Compound & Symmetry & Functional & Remark & net magnetic moment μ [Bohr magnetons per atom] \\
\hline
Bi2Te5O13 & P-1 & r2SCAN+rVV10 & - & 0.00 \\
α-AlF3 & R-3c & r2SCAN & - & 0.00 \\
CaTiN$_{2}$ & I-42d & r2SCAN & - & 0.00 \\
ScCr$_{2}$Ga & Fm-3m & r2SCAN+rVV10 & - & 0.00 \\
LuZn$_{3}$ & Pnma & r2SCAN & - & 0.00 \\
cubic perovskite SrPdH$_{3}$ & - & HSE06 & - & 0.00 \\
RbZn$_{2}$Cl$_{5}$ & P31m & r2SCAN+rVV10 & - & 0.00 \\
CsRb$_{2}$Ag$_{3}$Bi$_{2}$ & R3m & r2SCAN & - & 0.00 \\
Ni4Be3Ge & P4/mmm & PBEsol & - & 0.00 \\
LuSI & Pmmn & r2SCAN+D4 & - & 0.00 \\
BaBeSiO$_{4}$ & P31c & r2SCAN+rVV10 & - & 0.00 \\
Nb$_{2}$NClF$_{6}$ & Pma2 & r2SCAN+D4 & - & 0.00 \\
Li$_{2}$LaIn & P6$_{3}$/mmc & r2SCAN & - & 0.14 \\
LuAlTeO$_{6}$ & P312 & r2SCAN & - & 0.00 \\
LiPdCu$_{4}$ & Pmma & r2SCAN & - & 0.00 \\
Ni3Si & Pm-3m & PBE & - & 0.00 \\
K$_{2}$BeB$_{2}$O$_{5}$ & C2 & r2SCAN & - & 0.00 \\
α-PdBi$_{2}$ & - & r2SCAN+rVV10 & - & 0.00 \\
MS2-LiB & - & r2SCAN+rVV10 & - & 0.00 \\
Pb$_{2}$SnGeTe$_{4}$ & Cmmm & r2SCAN+rVV10 & - & 0.00 \\
Pt$_{5}$HgAs & P4/mmm & r2SCAN & - & 0.00 \\
Cs$_{2}$Se$_{2}$ & Immm & PBEsol & - & 0.00 \\
ordered CsSb$_{0.5}$P$_{0.5}$ & P2$_{1}$2$_{1}$2$_{1}$ & r2SCAN+rVV10 & - & 0.00 \\
Pr$_{4}$Sc$_{5}$Rh$_{7}$O$_{24}$ & P2$_{1}$/c & r2SCAN & 4f moments left out & 0.00 \\
Li$_{2}$CoF$_{4}$ & C2/m & PBE+U & - & 0.00 \\
LiMg$_{3}$ & Fm-3m & PBEsol & - & 0.00 \\
half-Heusler NaMgP & - & r2SCAN+rVV10 & - & 0.00 \\
BaTa$_{2}$O$_{6}$ & P-31m & r2SCAN & - & 0.00 \\
YAl2AsSe6 & Pm & r2SCAN+rVV10 & - & 0.00 \\
CaBiTe2 & R-3m & r2SCAN & - & 0.00 \\
AuSb$_{8}$ & P-3m1 & r2SCAN & - & 0.00 \\
LaZrN2 & R-3m & r2SCAN+rVV10 & - & 0.00 \\